DFT results

crystal; case; method; remark; result
H3PO4-promoted Si–N hydrolysis of the silicon nitride model cluster SiF3-NHSiF3 in water; 3 additional explicit water molecules, 1 M etchant, associative mechanism; LC-ωPBE-D3(BJ)/SMD//B3LYP-D4; this method missed its lab check; "G_rel of the reactant complex (RC) at 25 °C, with the infinitely separated reactants set to zero 19.0 kJ/mol; free energy of intermediate 1 (adduct) at 25 °C with respect to the separated reactants -7.8 kJ/mol; ΔG‡ of TS2 (Si–O bond making with H transfer, 25 °C) measured from the separated reactants 29.3 kJ/mol; Gibbs free energy of the second intermediate (adduct) relative to the separated reactants at 25 °C 3.0 kJ/mol; TS3 Gibbs energy vs. free reactants (2 H transfers, 25 °C) 23.3 kJ/mol; Gibbs free energy change for forming the third intermediate (adduct) from the isolated reactants at 25 °C -21.1 kJ/mol"
Si–N bond cleavage in Si(NH2)2(OH)-NHSiH3 (silicon nitride cluster model) via acid hydrolysis with aqueous H3O⁺; 1 extra explicit H2O, 1 M etchant, associative mechanism; LC-ωPBE-D3(BJ)/SMD//B3LYP-D4; "this method missed its lab check; with so few waters the separated reactants lie too high, so the etchant seems too reactive"; "G_rel of the reactant complex (RC) at 25 °C, with the infinitely separated reactants set to zero -41.1 kJ/mol; Gibbs free energy of the first transition state (Si-O bond formation) relative to the separated reactants at 25 °C -27.1 kJ/mol; free energy of intermediate 1 (adduct) at 25 °C with respect to the separated reactants -36.8 kJ/mol; ΔG(TS2, 2 H transfers) vs. separated reactants at 25 °C -7.8 kJ/mol; Gibbs free energy of the second intermediate (adduct) relative to the separated reactants at 25 °C -98.8 kJ/mol; TS3 Gibbs energy vs. free reactants (2 H transfers, 25 °C) -6.4 kJ/mol"
aqueous HF-assisted peracetic acid oxidation of the Si-Si bond of SiH(SiH3)F-SiH3, a cluster model for silicon; +3 explicit H2O, [preassociated etchant] = 1 M, stepwise oxidation; LC-ωPBE-D3(BJ)/SMD//B3LYP-D4; this method missed its lab check; "G_rel of the reactant complex (RC) at 25 °C, with the infinitely separated reactants set to zero 25.9 kJ/mol; ΔG(INT) vs. separated reactants (adduct, 25 °C) 35.7 kJ/mol; Gibbs free energy of TS2 (Si–O bond formation, Si–Si and O–O bond cleavage, 3 H transfers) relative to the separated reactants at 25 °C 96.5 kJ/mol; ΔG_PC relative to isolated reactants (T = 25 °C) -505.8 kJ/mol"
F⁻-induced rupture of the Si–Si bond in the model silicon cluster SiH(SiH3)(OH)-SiH3 in water with NH4⁺ present; 3 additional explicit water molecules, 1 M preassociated etchant, associative pathway; PBE0-D3(BJ)/SMD//B3LYP-D4; this method missed its lab check; "G_rel of the reactant complex (RC) at 25 °C, with the infinitely separated reactants set to zero 12.0 kJ/mol; Gibbs free energy of the first transition state (Si-F bond formation) relative to the separated reactants at 25 °C 44.9 kJ/mol; free energy of intermediate 1 (adduct) at 25 °C with respect to the separated reactants 34.8 kJ/mol; Gibbs free energy ΔG at 25 °C of the second transition state, in which the Si–Si bond breaks, referenced to infinitely separated reactants 62.2 kJ/mol; relative free energy of the bond-cleaved second intermediate bearing a new group on its center (25 °C, sum of isolated reactants set to zero) 57.3 kJ/mol; TS3 free energy referenced to the free reactants (H transfer, 25 °C) 49.7 kJ/mol"